DFT results

amorphous SiO2 with one OH group to six Si (modelled as Si36O75H6), reaction Si-OH + H2S → Si-SH + H2O of one molecule with one Si-OH bond, at one 1.62 Å bond picked as typical, with the attacked Si bonded to 4 O, and the leaving O to 1 H and 1 Si at an angle of 114° to the bond / transition-state theory on r²SCAN+rVV10 (remark: not checked against measurements; the glass is a bond-switching model; the highest of 2 saddles; no tunnelling or back reaction) / log10 prefactor (s⁻¹, incl. ZPE term, 25 °C) 10.9 / log10 of the rate constant in s⁻¹ from the pre-reaction complex at 400 °C -2.9 / log10(r/s⁻¹) for the per-bond rate r at 400 °C and an equilibrium gas pressure of 1 bar -7.2 / log10 prefactor (s⁻¹, incl. ZPE term, 400 °C) 11.5 / log10 of the rate constant in s⁻¹ from the pre-reaction complex at 900 °C 3.4 / log10(r/s⁻¹) for the per-bond rate r at 900 °C and an equilibrium gas pressure of 1 bar -2.1
amorphous SiOCN containing 11 atomic percent hydrogen (modeled as Si40O40N18C10H14), reaction Si-C + H2S → Si-SH + H-C of one molecule with one Si-C bond, one 2.03 Å Si–C bond chosen for a low transition state, attacked Si bonded to 1 O, 1 N and 2 C, leaving C bonded to 4 Si at 99°, 115° and 116° to the bond / transition-state theory on r²SCAN+rVV10 (remark: not checked against measurements; the glass is a bond-switching model; the highest of 2 saddles; no tunnelling or back reaction) / log10 prefactor (s⁻¹, incl. ZPE term, 900 °C) 12.0
amorphous hydrogenated silicon carbide (a-SiC:H) containing 42 at.% hydrogen (Si40C44H60 model), reaction Si-H + H2S → Si-SH + H2 of one molecule with one Si-H bond, cleavage of one typical 1.49 Å bond between the attacked Si (bonded to 2 H, 2 C) and H (bonded to 1 Si) / transition-state theory on r²SCAN+rVV10 (remark: not checked against measurements; the glass is a bond-switching model; no tunnelling or back reaction) / log10 prefactor (s⁻¹, incl. ZPE term, 900 °C) 12.7
non-crystalline As2Se3, reaction As-Se + H2 → As-H + H-Se of one molecule with one As-Se bond, attack at the As of one AsSe3 unit, 2.42 Å bond taken as typical, leaving Se shared by 2 As with a bridging angle of 91° / transition-state theory on r²SCAN+rVV10 (remark: not checked against measurements; a learned potential made the glass; the attacked bond doesn't fully break; no tunnelling or back reaction) / log10 prefactor (s⁻¹, incl. ZPE term, 25 °C) 13.1 / log10 of the rate constant in s⁻¹ from the pre-reaction complex at 400 °C -0.4 / log10(r/s⁻¹) for the per-bond rate r at 400 °C and an equilibrium gas pressure of 1 bar -5.9 / log10 prefactor (s⁻¹, incl. ZPE term, 400 °C) 12.1 / log10 of the rate constant in s⁻¹ from the pre-reaction complex at 900 °C 4.5 / log10(r/s⁻¹) for the per-bond rate r at 900 °C and an equilibrium gas pressure of 1 bar -0.4
non-crystalline Si2N2O, reaction Si-N + H2S → Si-SH + H-N of one molecule with one Si-N bond, for a single 1.72 Å bond selected for its low transition-state energy, attacked Si coordinated by 1 O and 3 N, leaving N by 3 Si at 87° and 122° to that bond / transition-state theory on r²SCAN+rVV10 (remark: not checked against measurements; a learned potential made the glass; rough, as the saddle's unstable mode wasn't resolved; the attacked bond doesn't fully break; no tunnelling or back reaction) / log10 prefactor (s⁻¹, incl. ZPE term, 900 °C) 12.4